Computed values

## NaPF₆ (R3̄)
SevenNet-0 (machine-learned potential) results
elastic constant C44: 14.03 GPa
Poisson's ratio (Hill average): 0.268
longitudinal speed of sound in a polycrystal: 3.321 km/s
transverse speed of sound in a polycrystal: 1.870 km/s
elastic Debye temperature: 258.9 K